{"formula": "amorphous SiO2 surface model (OH coverage = 4.1 nm⁻²)", "case": "band of the Si-O stretch of O bonded to Hf and Si (mixed with the antisymmetric Hf-O stretch of O bonded to Hf and Si; the lower in wavenumber of 2 such; one mode per cell) at the reacting site after the step (O)2HfCl2* + H2O → (O)2HfCl(OH)* + HCl (earlier: HfCl4 binds at O-H and loses Cl as HCl, then the grafted group loses Cl as HCl to another O-H), slab model with a cell area of 1.5 nm²", "xc": "DFT-PBEsol", "remark": "not checked against measurements; one small patch, and a learned potential made the glass; the product may have lower forms", "infrared intensity (per cell, field normal to the surface) [km/mol]": 28}